First-principles data

Calculations on K2MnSiSe4 (I-42m) with r2SCAN yield a computed bandgap of 2.55 eV.
With r2SCAN, we obtain for Li2BeH4 (P21/c) a high-frequency dielectric constant ε_∞ (r2SCAN) of 3.12.
Calculations on tetragonal Cs2SrI4 (I4/mmm) with HSE06 yield a computed min. direct gap of 4.86 eV.
With r2SCAN+rVV10, we obtain for NiAs-type nickel bismuthide a ρ of 11.73 g/cm3, a crystal binding energy relative to isolated atoms of 3.73 eV/atom and a DOS at E_F of 0.616 per eV per atom.
With r2SCAN+rVV10, we obtain for rhombohedral MgFeBr4 (R-3m) an average volume per atom of 25.7 Å³ per atom.
With r2SCAN, we obtain for monoclinic NaLiSb2O4 (Pc) a computed min. direct gap of 3.71 eV.
Calculations on orthorhombic SrV2B6 (Immm) with r2SCAN yield a ρ of 4.70 g/cm3, an energy relative to the most stable decomposition products of 111 meV per atom, a crystal binding energy relative to isolated atoms of 5.94 eV/atom and a DOS at E_F of 0.36 per eV per atom.
With r2SCAN+rVV10, we obtain for orthorhombic HgTeS3 (Pnma) a ρ of 5.89 g/cm3, an energy relative to the most stable decomposition products of 80 meV per atom and a crystal binding energy relative to isolated atoms of 2.51 eV/atom.
Calculations on tetragonal Na2MgC4 (I-42d) with r2SCAN yield a ρ of 1.36 g/cm3, an energy relative to the most stable decomposition products of 194 meV per atom and a crystal binding energy relative to isolated atoms of 4.71 eV/atom.
With PBE, we obtain for monoclinic sodium aurate (C2/m) an average volume per atom of 14.2 Å³ per atom.
Calculations on orthorhombic LaNi5Si2P (Cmcm) with r2SCAN yield a formation energy from the elements of -0.75 eV/atom.
With r2SCAN+rVV10, we obtain for monoclinic K2W3Mo3Te6 (P2_1/m) a ρ of 5.29 g/cm3, an energy relative to the most stable decomposition products of 101 meV per atom and a crystal binding energy relative to isolated atoms of 4.67 eV/atom.
Calculations on trigonal Ti(TeO3)2 (P3) with r2SCAN+rVV10 yield a formation energy from the elements of -1.84 eV/atom.
With r2SCAN, we obtain for LiIrSn4 (I4/mcm) a formation energy from the elements of -0.28 eV/atom.
With PBE, we obtain for double perovskite Ca2LuSbO6 a formation energy from the elements of -2.66 eV/atom.
With PBE, we obtain for tetragonal Cr2GeO4F2 (P4_2/mnm) a highest magnetic moment on any atom of 2.23 μB, a magnetization of 0.00 T and an energy by which FM order is favored over the best competing order of -31.6 meV per magnetic atom.